Simulation summary

* germanium-I, substitutional iridium impurity (Ir_Ge), defect charge of -1: r2SCAN (remark: rough, as its electronic state depends on the k-points) distance between Ir and its 3 nearest Ge neighbours 2.35 Å, Ir–Ge stretching force constant for the 3 nearest Ge neighbors 11.1 eV/Å², Ir–Ge distance (4th nearest Ge atom) 2.37 Å, Ir–Ge stretching force constant for the 4th nearest Ge atom 10.8 eV/Å²